Calculated properties

When a C atom (in C6H18N3Sn; bonded to 3 H and N; one of 6 alike) of the adsorbed product of the step Ge-H* + Sn(NMe2)4 → Ge-Sn(NMe2)3* + HNMe2 on H–Ge(100)(2×1) with one Ge–H bond per dimer atom (areal coverage of 0.78 per square nanometer) is calculated with PBEsol ΔSCF on r²SCAN+rVV10 geometries (remark: its lab check passed, but had no case like this; the product may have lower forms), the C 1s BE (vs. E_vac of the adsorbate-free surface, one-point calibration to experiment) is 289.77 eV.